DFT results

At the r2SCAN level, Ta3V3B8 in Cm (-3.6% biaxial strain in the (001) plane, other dimensions held) shows a DOS within ~0.4 eV of E_F of 0.307 states/eV per atom, an elastic strain energy of 63.37 meV/atom and an average in-plane stress (tensile positive) of -32.12 GPa. According to PET-OMat-S (machine-learned potential), orthorhombic ordered Zr₀.₅Ti₀.₅TaSi₂ in Pmmm (P = 6 GPa) has a V/N of 15.5 Å^3/atom.